Computed values

Ag3NbTe2S2 (Cmm2, #35) by r2SCAN+rVV10 => mean on site force constant (Ag) 71 N/m, mean on site force constant (Nb) 298 N/m, mean on site force constant (Te) 123 N/m, mean on site force constant (S) 146 N/m
BaBi3Fe3TiO12 (R3) by r2SCAN+U => mean on site force constant (Ba) 140 N/m, mean on site force constant (Bi) 175 N/m, mean on site force constant (Fe) 231 N/m, mean on site force constant (Ti) 367 N/m, mean on site force constant (O) 160 N/m
LaYO2(CN2) (P3m1, #156) by r2SCAN => mean on site force constant (La) 234 N/m, mean on site force constant (Y) 199 N/m, mean on site force constant (C) 856 N/m, mean on site force constant (O) 159 N/m, mean on site force constant (N) 476 N/m
BaLa2MnS5 (I4/mcm, #140) by r2SCAN => mean on site force constant (Ba) 43 N/m, mean on site force constant (La) 112 N/m, mean on site force constant (Mn) 139 N/m, mean on site force constant (S) 94 N/m
NaSnP (P6_3mc, #186) by r2SCAN+rVV10 => mean on site force constant (Na) 26 N/m, mean on site force constant (Sn) 129 N/m, mean on site force constant (P) 130 N/m
BaCaPb (Pnma) by r2SCAN => mean on site force constant (Ba) 40 N/m, mean on site force constant (Ca) 52 N/m, mean on site force constant (Pb) 52 N/m
Sr5As2OS (P4/mmm, #123) by r2SCAN+rVV10 => mean on site force constant (Sr) 83 N/m, mean on site force constant (As) 66 N/m, mean on site force constant (O) 133 N/m, mean on site force constant (S) 63 N/m
Ba2HfZrN4 (P4mm) by r2SCAN => mean on site force constant (Ba) 77 N/m, mean on site force constant (Hf) 403 N/m, mean on site force constant (Zr) 381 N/m, mean on site force constant (N) 179 N/m
Fe2BP3O12 (P6_3/m, #176) by r2SCAN+U => mean on site force constant (Fe) 268 N/m, mean on site force constant (B) 675 N/m, mean on site force constant (P) 1002 N/m, mean on site force constant (O) 387 N/m
BaCaSnSb2 (Cmc2_1, #36) by r2SCAN+rVV10 => mean on site force constant (Ba) 54 N/m, mean on site force constant (Ca) 54 N/m, mean on site force constant (Sn) 63 N/m, mean on site force constant (Sb) 70 N/m
Sc4GeTe3 (Cmmm, #65) by r2SCAN => mean on site force constant (Sc) 87 N/m, mean on site force constant (Ge) 138 N/m, mean on site force constant (Te) 105 N/m
Ag2S (P2_12_12, #18) by r2SCAN+rVV10 => mean on site force constant (Ag) 74 N/m, mean on site force constant (S) 103 N/m